DFT results

compound	space group	system	functional	bond distance r_Rh–Si (bond with the largest elongation, ε_tensile = 0%) [Å]	bond distance r_Rh–Si (bond with the largest elongation, ε_tensile = 1%) [Å]	bond distance r_Rh–Si (bond with the largest elongation, ε_tensile = 2.5%) [Å]	bond distance r_Rh–Si (bond with the largest elongation, ε_tensile = 5%) [Å]	bond distance r_Rh–Si (bond with the largest elongation, ε_tensile = 7.5%) [Å]	bond distance r_Rh–Si (bond with the largest elongation, ε_tensile = 10%) [Å]
RhSi (rhodium silicide)	P213, no. 198	B20 structure, in tension along [111], other stresses relaxed	r²SCAN	2.527	2.536	2.552	2.580	2.621	2.687